Calculated properties

| Crystal | Symmetry | Case | Theory | Remark | Surface energy σ [J/m2] |
|---|---|---|---|---|---|
| InAg2Zr(110) slab | P4mm, tetragonal | film thickness 9.0 Å | r2SCAN meta-GGA | - | 1.2 |
| Pb3MgS3Se(010) slab | Cm, monoclinic | film thickness 6.1 Å | r2SCAN meta-GGA | - | 0.6 |
| Ga2BAs3(100) slab | I-4m2, tetragonal | film thickness 7.5 Å | r2SCAN meta-GGA | - | 0.7 |
| ZnMnF4(010) slab | P2_1/c, monoclinic | film thickness 9.6 Å | LDA+U | not the ground state; doubtful: it includes the strain energy of another functional's geometry | 0.7 |